α-disodium disulfide, substitutional Cl impurity at the S site (site 2 of 2), 16.7% Cl doping / r²SCAN (remark: doubtful) / total magnetization of the cell 0.200 μ_B / largest atomic spin magnetic moment 0.099 μ_B
Sb$_2$SeTe$_2$, atomically thin sheet / HSE (remark: doubtful) / conduction band minimum below the vacuum level 4.51 eV
YSc$_2$N$_3$(010) (space group Immm), film thickness 9.3 Å / GGA-PBE / conduction band minimum below the vacuum level 3.18 eV
TiPdSi$_2$(100) (space group Pmn2$_1$), film thickness 3.9 Å / r²SCAN+rVV10 (remark: doubtful: it includes the strain energy of another functional's geometry) / surface energy per unit area 1.51 J m⁻²
CuPt-type In$_{0.5}$Ga$_{0.5}$P(11-20), film thickness 8.0 Å / GGA-PBEsol / computed band gap E$_g$ 1.25 eV [measured: bulk In0.5Ga0.5P (CuPt-ordered, R3m): band gap 1.85 eV (298 K, ordered alloy, smallest gap observed)]
ordered In$_{0.5}$Ga$_{0.5}$S$_{0.5}$Se$_{0.5}$ (space group Cm), substitutional Sb impurity at the S site, on 1 of 9 sublattice sites / PBE+D3(BJ) / computed widest gap in the density of states around E$_F$ 0.490 eV / computed energy gap between occupied and unoccupied states 0.000 eV
ordered Hf$_{0.5}$Zr$_{0.5}$N (space group P-6m2) / PET-OMat-S (machine-learned potential) / V/N 11.9 Å³/atom
TiNiSi$_2$ (space group Pmn2$_1$) / GGA-PBEsol / D(E) averaged from about 0.2 eV below to about 0.2 eV above E$_F$ 0.371 states/eV per atom
GeC (germanium carbide) (space group Cm), substitutional Sb impurity at the Ge site (site 5 of 5), on 1 of 15 sublattice sites / r²SCAN / lattice parameter a 5.642 angstrom / b-axis length 3.257 angstrom / c 13.44 angstrom / ⟨d⟩ from the doped site to its 4 NNs 2.123 angstrom / change in average atomic volume 2.490 %
BaCl$_2$ (barium dichloride) (space group P-62m), (10-10)-oriented surface, film thickness 6.9 Å / HSE06@PBE / E$_{vac}$ − E$_{VBM}$ 8.54 eV
Zn$_2$NCl (space group P3m1), substitutional C impurity at the N site, +2% biaxial strain in the (0001) plane (indexed on the ordered cell), 11.1% C doping / PBE+D3(BJ) / lattice parameter a 3.513 angstrom / c 6.439 angstrom / ⟨d⟩ from the doped site to its 4 NNs 2.009 angstrom / change in average atomic volume 0.589 %
AlBN$_2$(010) (space group Cm), film thickness 5.3 Å / HSE06@PBE / computed minimum direct band gap 3.345 eV
rutile SnO2 (space group P42/mnm), (100) surface, 14.5 Å film / GGA-PBE / surface energy per unit area 1.06 J m⁻²
GeSe2 (space group I-42d), (110) surface, 8.5 Å film / LDA (remark: doubtful: it includes the strain energy of another functional's geometry) / surface energy per unit area 0.59 J m⁻²
TaMo$_2$Cu$_2$Al$_6$ (space group Cm), neutral Cu antisite on the Al site (next to 5 Al, 3 Cu, 2 Mo and 2 Ta), calculated in a cell of 33 atoms / GGA-PBE / average outward movement of the atoms coordinating the defect site -0.020 angstrom / maximum host-atom displacement Δr$_{max}$ 0.201 angstrom
ordered In$_{0.2}$Al$_{0.8}$P (space group Cm) / GGA-PBE / V/N 21.9 Å³/atom